BiVO₄ (C2/c, monoclinic) by DFT (r2SCAN) -> slope of Eg versus pressure -58.7 meV/GPa, calculated band gap volume deformation potential 2.17 eV, calculated volume deformation potential of the minimum direct band gap 1.99 eV, bulk modulus 37.0 GPa; vs experimental value: bulk modulus 150 GPa
ZnTe6O13 (R-3) by DFT (r2SCAN) -> slope of Eg versus pressure 22.3 meV/GPa, calculated band gap volume deformation potential -1.08 eV, calculated volume deformation potential of the minimum direct band gap 0.13 eV, bulk modulus 48.4 GPa
Sn₂P₂O₇ (P1̄, triclinic) by r2SCAN+rVV10 -> slope of Eg versus pressure -279 meV/GPa, calculated band gap volume deformation potential 4.59 eV, calculated volume deformation potential of the minimum direct band gap 4.59 eV, bulk modulus 16.5 GPa
GaGe₄V₂₀S₄₀ (I4̄, tetragonal) by DFT (r2SCAN) -> slope of Eg versus pressure 7.8 meV/GPa, calculated band gap volume deformation potential -0.52 eV, logarithmic derivative of the magnetic moment with respect to volume 1.21, bulk modulus 66.4 GPa
KCdSb (P4/nmm, tetragonal) by r2SCAN+rVV10 -> slope of Eg versus pressure 34.9 meV/GPa, calculated band gap volume deformation potential -0.95 eV, calculated volume deformation potential of the minimum direct band gap -0.95 eV, bulk modulus 27.1 GPa
TaMoS4 (Cmm2) by r2SCAN+rVV10 -> slope of Eg versus pressure -42.9 meV/GPa, calculated band gap volume deformation potential 1.62 eV, calculated volume deformation potential of the minimum direct band gap 1.00 eV, logarithmic derivative of the magnetic moment with respect to volume 2.55, bulk modulus 37.7 GPa
SrSe3 (Pc) by r2SCAN+rVV10 -> slope of Eg versus pressure -73.2 meV/GPa, calculated band gap volume deformation potential 2.47 eV, calculated volume deformation potential of the minimum direct band gap 1.65 eV, bulk modulus 33.7 GPa
MnTeS (F4̄3m, cubic) by DFT (r2SCAN) -> slope of Eg versus pressure -43.8 meV/GPa, calculated band gap volume deformation potential 1.54 eV, calculated volume deformation potential of the minimum direct band gap 0.84 eV, logarithmic derivative of the magnetic moment with respect to volume 0.57, bulk modulus 35.2 GPa
KAl₂(PO₄)₂F·4H₂O (Pba2, orthorhombic) by r2SCAN+rVV10 -> slope of Eg versus pressure 77.2 meV/GPa, calculated band gap volume deformation potential -4.63 eV, calculated volume deformation potential of the minimum direct band gap -5.18 eV, bulk modulus 60.0 GPa
Ag₂CuMgF₆ (P2₁/c, monoclinic) by DFT (r2SCAN) -> slope of Eg versus pressure -7.1 meV/GPa, calculated band gap volume deformation potential 0.67 eV, calculated volume deformation potential of the minimum direct band gap 0.69 eV, logarithmic derivative of the magnetic moment with respect to volume -0.01, bulk modulus 93.6 GPa
C16H14N2OS (P21) by r2SCAN+rVV10 -> slope of Eg versus pressure -94.6 meV/GPa, calculated band gap volume deformation potential 1.10 eV, calculated volume deformation potential of the minimum direct band gap 1.09 eV, bulk modulus 11.6 GPa
HgSc2S4 (Fd-3m) by DFT (r2SCAN) -> slope of Eg versus pressure -12.0 meV/GPa, calculated band gap volume deformation potential 0.91 eV, calculated volume deformation potential of the minimum direct band gap 0.91 eV, bulk modulus 75.9 GPa
AgWO₄ (P2/c, monoclinic) by DFT (r2SCAN) -> slope of Eg versus pressure -4.6 meV/GPa, calculated band gap volume deformation potential 0.46 eV, calculated volume deformation potential of the minimum direct band gap 1.03 eV, logarithmic derivative of the magnetic moment with respect to volume -0.10, bulk modulus 98.6 GPa
YWO₄Br (P1̄, triclinic) by DFT (r2SCAN) -> slope of Eg versus pressure -28.4 meV/GPa, calculated band gap volume deformation potential 1.52 eV, calculated volume deformation potential of the minimum direct band gap 1.61 eV, bulk modulus 53.5 GPa
Au₃VSe₄ (P4̄3m, cubic) by r2SCAN+rVV10 -> slope of Eg versus pressure 57.3 meV/GPa, calculated band gap volume deformation potential -2.05 eV, calculated volume deformation potential of the minimum direct band gap -1.45 eV, bulk modulus 35.8 GPa
BaSr₂(BO₃)₂ (C2/m, monoclinic) by DFT (r2SCAN) -> slope of Eg versus pressure 102 meV/GPa, calculated band gap volume deformation potential -4.11 eV, calculated volume deformation potential of the minimum direct band gap -4.11 eV, bulk modulus 40.4 GPa
Ba₂Sn₃O₈ (C2/m, monoclinic) by DFT (r2SCAN) -> slope of Eg versus pressure 41.7 meV/GPa, calculated band gap volume deformation potential -4.36 eV, calculated volume deformation potential of the minimum direct band gap -6.10 eV, bulk modulus 104 GPa
CdSiN2 (I-42d) by DFT (r2SCAN) -> slope of Eg versus pressure 30.3 meV/GPa, calculated band gap volume deformation potential -5.81 eV, calculated volume deformation potential of the minimum direct band gap -5.43 eV, bulk modulus 192 GPa
Zn₃ScAlO₆ (R3m, rhombohedral) by DFT (r2SCAN) -> slope of Eg versus pressure 16.7 meV/GPa, calculated band gap volume deformation potential -2.92 eV, calculated volume deformation potential of the minimum direct band gap -2.92 eV, bulk modulus 175 GPa
MgCd3Se4 (P-43m) by r2SCAN+rVV10 -> slope of Eg versus pressure 53.8 meV/GPa, calculated band gap volume deformation potential -2.86 eV, calculated volume deformation potential of the minimum direct band gap -2.86 eV, bulk modulus 53.1 GPa
CaSc₂HfO₆ (R3, rhombohedral) by DFT (r2SCAN) -> slope of Eg versus pressure 19.7 meV/GPa, calculated band gap volume deformation potential -3.20 eV, calculated volume deformation potential of the minimum direct band gap -3.17 eV, bulk modulus 162 GPa
PdZr₂S₄ (Cm, monoclinic) by DFT (r2SCAN) -> slope of Eg versus pressure -27.9 meV/GPa, calculated band gap volume deformation potential 1.75 eV, calculated volume deformation potential of the minimum direct band gap 1.77 eV, bulk modulus 62.6 GPa
CsSb(PO₄)₂ (P3̄, trigonal) by DFT (r2SCAN) -> slope of Eg versus pressure 51.4 meV/GPa, calculated band gap volume deformation potential -1.59 eV, calculated volume deformation potential of the minimum direct band gap -1.93 eV, bulk modulus 30.9 GPa
SmCu3Fe4O12 (Im-3) by r2SCAN+U (remark: 4f levels left out; 4f moments left out) -> slope of Eg versus pressure -6.3 meV/GPa, calculated band gap volume deformation potential 1.32 eV, calculated volume deformation potential of the minimum direct band gap 1.56 eV, logarithmic derivative of the magnetic moment with respect to volume 0.13, bulk modulus 210 GPa